Task: estimate the HSE06 result for a missing oxygen atom near the interface of o-Hf0.5Zr0.5O2(100) on a-Al2O3 (site bonded to 2 Hf and 1 Zr, 5.8 Å on the orthorhombic Hf0.5Zr0.5O2 side of interface 2) (remark: one site in one model; this method missed its lab check).
Answer: (+1/0) charge transition level above the VBM of amorphous Al2O3 3.53 eV and thermodynamic transition level (+1/0), energy below the conduction band minimum of amorphous Al2O3 1.91 eV

Task: estimate the TASK result for interstitial O near the interface of amorphous Al2O3 on amorphous SiO2 (2.0 Å into the amorphous Al2O3 from interface 1, bonded to 1 Al + 1 O at charge +1, bonded to 3 Al at charge -2) (remark: one site in one model; the glass itself may hold the carrier; includes a wider rearrangement of the stack; not converged with the cell's size; its depth differs with its charge; the same calculation in HSE06 missed its lab check).
Answer: (0/-2) charge transition level above the VBM of amorphous Al2O3 0.58 eV

Q: What does HSE06 give for P_In near the Al2O3/In-terminated InP(001) interface (0.9 Å into the InP from interface 1, the upper cation-terminated (001) face of InP against Al2O3, site bonded to 2 O + 2 P) (remark: one site in one model; one charge is only metastable; includes a wider rearrangement of the stack; not converged with the cell's size; this method missed its lab check)?
A: The (-1/-2) charge transition level above the VBM of amorphous Al2O3 is 3.62 eV and the thermodynamic transition level (-1/-2), energy below the conduction band minimum of amorphous Al2O3 is 1.82 eV.